Computed values

HSE06 hybrid DFT run on tetragonal BaHf2O5 (space group I4/mcm) finished: calculated least direct gap = 4.06 eV
vdW-DF3-opt2 run on thortveitite-type copper(II) pyroarsenate finished: calculated least direct gap = 0.71 eV
HSE06 hybrid DFT run on trigonal Si16Sb8As30Te9 (space group P-3) finished: calculated least direct gap = 0.65 eV
r²SCAN+rVV10 run on ZrNBr (space group R-3m) finished: calculated least direct gap = 2.34 eV